Simulation summary

* Ga/Y co-doped zinc-blende AlN (16.7% Ga and 16.7% Y, as fractions of cation sites), no applied stress, one SQS realization with cell contents Al₃₂Ga₈Y₈N₄₈: HSE06 on r2SCAN+rVV10 geometries (remark: not checked against measurements) highest filled level relative to the wurtzite phase's (aligned at the anions) -0.11 eV, lowest empty level relative to the wurtzite phase's (aligned at the anions) -0.22 eV
* Li/Hf co-doped zinc-blende AlN (2.08% Li and 4.17% Hf, as fractions of cation sites), no applied stress, one SQS realization with cell contents Al₄₅Hf₂LiN₄₈: HSE06 on r2SCAN+rVV10 geometries (remark: not checked against measurements) highest filled level relative to the wurtzite phase's (aligned at the anions) 0.07 eV, lowest empty level relative to the wurtzite phase's (aligned at the anions) -1.49 eV